| formula | symmetry | theory | result |
|---|---|---|---|
| Ba3Ga2Sb4 | C2/c | r2SCAN+rVV10 | energy separation ΔE to the next valence band 0.32 eV |
| Ra₂Mn(OH)₆ | P2₁/c | r2SCAN+U | energy separation to the next valence band of the same spin 0.58 eV |